Calculated properties

formula; case; method; remark; result
V–Sb pair (neutral atoms, isolated); lowest electronic state found, classical scattering by the repulsive part of the potential, by centre-of-mass energy; scalar-relativistic Hartree-Fock; not checked against measurements; "MTCS at 100 eV 4.76 Å²; MTCS at 300 eV 2.86 Å²; MTCS at 1000 eV 1.46 Å²; MTCS at 3000 eV 0.756 Å²"
Si0.5Ge0.5(100), with OH on each dimer's Si and H on its Ge, on alternate sides of the row; band of the O-H stretch of OH bonded to Si (4 modes per cell), 1.2 nm² cell; rev-vdW-DF2; one random arrangement of the alloy; mean harmonic wavenumber weighted by IR intensity 3666 cm^-1
amorphous SiO2 with 4.1 OH per nm²; "reaction O-H* + Ta(NMe2)5 → O-Ta(NMe2)4* + HNMe2 (Ta(NMe2)5 = pentakis(dimethylamido)tantalum) at a full inhibitor layer of (dimethylamino)trimethylsilane (bound by SiMe3(NMe2) + H* → SiC3H9* + C2H7N; 2.8 per nm²), 1.45 nm² cell"; ωB97M-V//r2SCAN+rVV10; "not checked against measurements; a higher saddle may lie on the way; one patch of a glass that a learned potential made; the slab has a lower form"; "energy of the transition state with respect to the separated reactants 2.03 eV; surface reaction barrier starting from the adsorbed state 2.79 eV; inhibitor-induced shift in transition-state energy (inhibited minus uninhibited surface, each at its best site) 3.18 eV"
clean α-Al₂O₃(0001); reaction AlCl3(py)* + 3 H* (on O) → Al vacancy holding 3 H + AlCl3(py)(g) (py = pyridine) at a top Al atom (originally bonded to 3 O), 1.37 nm² cell; rev-vdW-DF2//r2SCAN+rVV10; "not checked against measurements; a state may be metastable"; desorption energy of the volatile etch product 2.19 eV
AlN(101̄0) (clean surface); "surface Al atom (bonded to 3 N, and to N of the adsorbate; 0.1 Å below the adsorbate-free surface's top heavy atom) beside intact adsorbed NF3, coverage 1.08 per nm²"; r2SCAN ΔSCF on r2SCAN+rVV10 geometries; "its lab check passed, but had no case like this; at best metastable, as a reacted form is lower"; "XPS chemical shift of Al 2p3/2 from the substrate component 0.79 eV; initial-state component of the Al 2p3/2 binding energy shift with respect to the substrate line 0.58 eV; final-state (screening) contribution to the Al 2p3/2 binding energy shift from the substrate line 0.21 eV"
amorphous GaZnO_x (Ga/Zn = 2/1); "Zn atom (neighbours O at 1.93, 1.94, 1.96 and 1.99 Å; nearest metal Ga at 3.02 Å; 4.93 Å from the defect) at an O vacancy (charge +1; the missing O was bonded to 2 Ga and 2 Zn; nearest metals Ga at 2.2 Å, Ga at 2.3 Å, Zn at 2.4 Å, Zn at 2.6 Å and Ga at 3.5 Å)"; HSE06 on r2SCAN geometries; "not checked against measurements; a learned potential made the glass; the isotropic part lacks core polarization; this form is never the stable one in HSE06"; "isotropic ⁶⁷Zn hyperfine coupling constant 8.4 MHz; zinc-67 principal hyperfine parameter A of smallest magnitude 7.8 MHz; ⁶⁷Zn hyperfine principal value (intermediate in magnitude) 7.9 MHz; principal ⁶⁷Zn hyperfine coupling constant of largest magnitude 9.3 MHz"
a-InGaZnO₄ at a low density of 5.24 g/cm³; O atom (bonded to 1 In and 3 Zn at 1.91 to 2.25 Å), defect-free, quenched sample 2; r2SCAN with semicore states; "such values missed their lab check; a learned potential made the glass"; ¹⁷O QCC (C_Q) 2.10 MHz
aqueous-phase displacement of H₂O from the [Co(H₂O)₆]²⁺ ion by I⁻ to form [CoI(H₂O)₅]⁺; -; ωB97M-V/C-PCM//B3LYP-D4 with no outer waters; the same calculation in ωB97M-V/SMD missed its lab check; log K for binding at 25 °C 3.2
interstitial H at the metastable form of the coincidence interface of tetragonal MoSi2(110) with O-terminated α-quartz SiO2(0001); most stable interstitial site, one solute atom per 1.59 nm², matched at 9:7 surface cells, rotated by 19°, SiO2 strained by 4.4% and 4%; DFT-r2SCAN; "not checked against measurements; an idealized interface, with no sites tried inside the SiO2; the partner has distorted; the clean interface may be only metastable; the host has moments that may be an artifact"; E_segr vs interstitial solute in bulk MoSi₂ (<0 = bound) -1.92 eV
fluorinated (1̄11)-oriented slab of monoclinic ZrO₂ with 18.0 × 10¹⁴ fluorine atoms per cm²; reaction Zr(OCH3)3* + F* + CH3OH(g) → Zr(OCH3)4* + HF(g) at a top Zr atom (originally bonded to already come out onto the surface, 6.4 Å from its site, and has 6 F), in a rebuilt form of the surface, 1.33 nm² cell; rev-vdW-DF2//r2SCAN+rVV10; "not checked against measurements; includes a rearrangement of the surface; the surface has many rebuilt forms, and lower ones may exist; the surface is metastable, as it has a lower form"; reaction energy ΔE for taking up the ligand 0.00 eV
wurtzite-type Al₀.₆₇Sc₀.₃₃N with boron substituted on 16.7% of the cation sites; (0001) film at +2% biaxial strain, one quasi-random Al24Sc16B8N48 cell, uniform polarization reversal through the layered hexagonal structure; DFT-r2SCAN; not checked against measurements; "ferroelectric switching barrier 215.7 meV per formula unit; energy difference between the reversed and initial states at fixed dopant positions 54.6 meV per formula unit"
clean (001)-oriented C54 TiSi₂ surface; "I atom (bonded to Ti of the surface; one of 2 alike) of reacted SiH2I2 (split into SiH2 (on Si and Ti) and 2 × I (on Ti)), coverage 0.64 per nm²"; r2SCAN on r2SCAN+rVV10 geometries; "the thin slab distorts; the surface is metastable, as it has a lower form; other products may be lower"; "Q_Bader of I (ground state) -0.54 e; QTAIM charge of I in the presence of the core hole, including the hole's charge 0.01 e; number of electrons gained by the adsorbate on core-hole formation from Bader analysis, which overestimates the charge transfer 0.56"